Calculated properties

TmMgPt (P-62m, no. 189)
functional: r2SCAN
remark: 4f moments left out
net magnetic moment μ: 0.00 μB per atom

Ir2GeSi (P21/m, no. 11)
functional: r2SCAN
ρ_calc: 13.49 g/cm3
E_compound − E_competing phases: 17 meV per atom
cohesive energy: 6.22 eV atom⁻¹
total density of states (TDOS) at EF: 0.50 per eV per atom

YPd2Ge2 (I4/mmm, no. 139)
functional: r2SCAN
ρ_calc: 8.13 g/cm3
E_compound − E_competing phases: -22 meV per atom
cohesive energy: 4.85 eV atom⁻¹
total density of states (TDOS) at EF: 0.47 per eV per atom

LuAP (LuAP)
functional: r2SCAN
hydrogenic donor ionization energy ED: 41.21 meV
donor Bohr radius: 11.0 Å
effective static dielectric constant seen by a point charge: 15.6

YAgTe2 (P3m1), wavelength: 10600
functional: crystal optics for second-harmonic generation (r2SCAN's bands, shifted to HSE06's gap)
Poynting-vector walk-off ρ (optimal PM direction, λ = 10600 nm): 1.4 deg
birefringence Δn at 10600 nm: 0.062
min. phase-matched λ2ω: 1067 nm

boron oxyfluoride (010) surface (Pca21, no. 29)
functional: r2SCAN+D4
surface energy σ: 0.08 J/m²

TiRe4OsN2 (P-6m2)
functional: PBEsol
atomic volume: 11.9 Å3/atom

Ce4H(NH2)3N4 (Cm, no. 8)
functional: r2SCAN+rVV10
heat of formation: -0.97 eV atom⁻¹